Calculated properties

With PBEsol, we obtain for nitrogen-site boron (B_N) (next to 4 Cr, 1 Ti and 1 Zr) in CrTiZrN3 (I4mm, No. 107) (1 out of 15) a substitution energy of 1.74 eV.

With PET-OMat-S (machine-learned potential), we obtain for bismuth-site silicon (Si_Bi) (site 2 of 2) in Pd3Bi (Pmma, No. 51) (1 out of 8) a substitution energy of -0.55 eV.

Calculations on nickel-site iron (Fe_Ni) in nickel monosilicide (NiSi) (Pmmn, No. 59) (1 out of 16) with r2SCAN yield a substitution energy of 0.48 eV.

Calculations on copper-site cobalt (Co_Cu) in Pt7Cu (Fm-3m, No. 225) (1 out of 4) with PET-OMat-S (machine-learned potential) yield a substitution energy of 0.36 eV.

With LDA, we obtain for bromine-site selenium (Se_Br) (site 1 of 3) in KTl4Br5 (Immm, No. 71) (1 out of 15) a substitution energy of 2.56 eV.

Calculations on Ga substituting for Si in CaAlSi (I41md) (1 in 10) with r2SCAN yield a substitution energy of 0.02 eV.

With SevenNet-0+D3(BJ) (machine-learned potential), we obtain for zinc-site gallium (Ga_Zn) in Ba2ZnAs2 (C2/c, No. 15) (1 out of 6) a substitution energy of -0.04 eV.

Calculations on rhodium-site nickel (Ni_Rh) in RhPtGe (F-43m, No. 216) (1 out of 8) with r2SCAN+rVV10 yield a substitution energy of 0.54 eV.